First-principles data

compound, symmetry, case, functional, remark, result
diamond-cubic Ge, #227, "Al-F pair (Al(Ge)–F(i)), in its lowest form at each charge", HSE06, a charge isn't stable at this strain, "(0/-2) transition level above the valence band maximum under +2% biaxial (001) in-plane strain, for the lowest-energy orientation 0.460 eV"
TS for the homogeneous vapor-phase exchange of ligands that converts TaHBr4 and SiH4 into TaH2Br3 and SiH3Br, -, singlet path, ωB97X-D3(BJ), -, Ta-Br distance (breaking bond) 2.64 angstrom; Mayer bond order of the breaking Ta–Br bond 0.61; Si-H distance (breaking bond) 1.73 angstrom; Mayer bond order of the breaking Si–H bond 0.36; incipient Ta–H bond distance 1.81 angstrom; Mayer bond order of the developing tantalum–hydrogen bond 0.53
CH3OH adsorbed on Ir(111) precovered with 3.1 acac per nm², -, "1.61 nm² cell, acac: acetylacetonate", r2SCAN+rVV10//rev-vdW-DF2, the same calculation in rev-vdW-DF2 missed its lab check on clean surfaces; the layer has a lower arrangement that the search missed; the search may have missed a lower arrangement of the layer, energy of adsorption (negative = exothermic) -0.52 eV
gaseous BiH, -, name: bismuth monohydride, binary-encounter-Bethe (BEB) theory on G0W0 levels//ωB97X-D3(BJ), not checked against measurements, electron energy at the peak of the ionisation cross section 46 eV
bare monoclinic WO3(001), -, "recoil ejection of WO from the surface, kick along the outward normal to the group WO as a whole, which has 5 W-O bonds to the surface and whose W lies 1.65 Å below the highest atom, 1.08 nm² cell at 0 K", RPBE on r2SCAN geometries, not checked against measurements, rigid separation energy of neutral WO from the surface (no atoms relaxed) 17.48 eV
amorphous In-Ga mixed oxide with a molar In-to-Ga ratio of 2:1, -, "In atom (bonded to 6 O; 2.43 Å from the defect) at interstitial H (charge +1; as a hydroxyl; nearest metals In at 2.4 Å, In at 2.4 Å, In at 2.7 Å, Ga at 2.7 Å and Ga at 2.9 Å)", LAK on r2SCAN geometries, "such values missed their lab check, which had only other elements; a learned potential made the glass", ¹¹⁵In C_Q 238 MHz
Ga2O3 in the amorphous phase, -, "O atom (bonded to 3 Ga; 3.99 Å from the defect) at an O vacancy (charge +2; the missing O was bonded to 3 Ga; nearest metals Ga at 1.9 Å, Ga at 2.1 Å, Ga at 2.4 Å, Ga at 3.5 Å and Ga at 3.5 Å)", HSE06 on r2SCAN geometries, such values missed their lab check; a learned potential made the glass, NQCC C_Q for ¹⁷O 4.89 MHz
amorphous In-Zn mixed oxide with a molar In-to-Zn ratio of 5:1, -, "O atom (bonded to 4 In; to 3 In without the defect; 2.53 Å from the defect) at an O vacancy with one H 4.1 Å away (charge +1; as H on metal; the missing O was bonded to 4 In; the metals nearest to the vacant site are In at 2.2 Å, In at 2.3 Å, In at 2.5 Å, In at 2.7 Å and Zn at 2.9 Å)", r²SCAN, "not checked against measurements; a learned potential made the glass; without the cell's charged background, about 0.2 eV higher per unit of positive charge; with the core hole its sign may differ", "initial-state O 1s core-level shift (CLS) from the mean O binding energy in the defect-free film -0.23 eV; O 1s binding energy shift in the initial-state approximation, relative to the same atom without the defect -0.24 eV"
"layered hexagonal phase of ZnO containing sodium at 16.7% and gallium at 16.7% of the cation sites, constrained to stay flat", -, "stress-free, one quasi-random Zn32Na8Ga8O48 cell", LDA, not checked against measurements, E − Ewz 66.6 meV per formula unit
isolated slab with 5 metal-atom layers built from bulk non-polar Pbcn Hf0.5Zr0.5O2 in the (111) orientation, -, "indexed on a 4.9 × 5.7 × 5.2 Å cell, Hf and Zr in alternate planes, with 2 × (O replaced by 2 F) on each face per 48 Å² cell", r2SCAN+rVV10, not checked against measurements, average M–O_3c bond length at the higher-vacuum-level surface 2.10 angstrom; mean Bader charge on O atoms coordinated to 3 cations on the higher-vacuum-level face -1.34 e
N vacancy close to the Si(001)/Si2N2O interface, -, "2.4 Å into the amorphous Si2N2O from interface 1, at a site bonded to 3 Si", TASK, one site in one model; the defect moves or rebonds away from this site; the same calculation in HSE06 missed its lab check, effective Hubbard correlation energy U of the defect at charge 0 -0.81 eV
amorphous InGaZnO4 (cooled at 3 K/ps), -, "Ga atom (bonded to 4 O; 3.19 Å from the defect) at an O vacancy holding one H (charge -1; as H on metal; the missing O was bonded to 1 In, 1 Ga and 1 Zn; nearest metals Ga at 1.6 Å, In at 1.9 Å, Zn at 1.9 Å, Ga at 3.2 Å and In at 3.5 Å)", r²SCAN, "such values missed their lab check; a learned potential made the glass; metals trap two of the electrons, and in HSE06 such forms are almost never as stable as charge +1; includes a lasting rearrangement of the glass", ⁷¹Ga quadrupolar coupling constant C_Q 15.9 MHz; electric-field-gradient (EFG) asymmetry η 0.42
α-cristobalite SiO2(101) slab with 4.9 single Si–OH groups per square nanometer of surface, -, "reaction Ta-O-H* + SiH(NMe2)3 → Ta-O-SiH(NMe2)2* + HNMe2 (next cycle's ligand exchange; following O-H* + TaCl5 → O-TaCl4* + HCl and then O-TaCl4* + H2O → O-TaCl3(OH)* + HCl and then O-TaCl3(OH)* + H2O → O-TaCl2(OH)2* + HCl and then O-TaCl2(OH)2* + H2O → O-TaCl(OH)3* + HCl and then O-TaCl(OH)3* + H2O → O-Ta(OH)4* + HCl; the grafted Ta is bonded to one O and one OH of the surface), 1.63 nm² cell", r2SCAN+rVV10, not checked against measurements, "energy change on reactant adsorption (adsorbed minus separated) -1.35 eV; reaction energy after byproduct desorption, relative to the separated reactants -1.04 eV; E_rxn at the preferred site among those considered (non-interacting reactants to non-interacting products) -1.22 eV; reaction energy from isolated reactants to adsorbed products (before desorption) -1.47 eV; desorption energy of the gas-phase product 0.43 eV"
wurtzite GaN, -, "W interstitial (W(i)), charge +2, spin 1, about Cs symmetry, nucleus: Ga with 4 N at 1.92 to 1.97 Å, 3.29 Å from the atom with the most spin, mean of 2 alike", r2SCAN on HSE06 geometries, -, net unpaired spin inside the atomic Voronoi polyhedron 0.011 electrons
(110) surface of NiF2, -, "reaction NiBr2* → Ni vacancy + NiBr2(g) at a top Ni atom (originally bonded to 5 F), 1.20 nm² cell", r2SCAN+rVV10, not checked against measurements, energy cost of releasing the etch product from the surface into the gas phase 4.70 eV
iodine-doped ZnTe (F-43m) with a dopant concentration of 5.6×10²⁰ atoms/cm³ (3.12% of the tellurium replaced), -, "periodic array of neutral dopants, at the undoped r2SCAN+rVV10 lattice, no spin-orbit coupling", TASK on r2SCAN geometries, not checked against measurements, height of the L valley above the bottom of the conduction band in the pure host 0.259 eV; doping-induced shift of the L valley relative to the conduction band edge 0.018 eV